formula  symmetry  system  method  remark  formation energy E_f [eV]
rhombohedral Nb7Pt  No. 166  neutral V_Nb center (site 2 of 3), platinum-rich, 32 atoms/cell  HSE06 hybrid DFT  doubtful: it includes the strain energy of another functional's geometry  2.7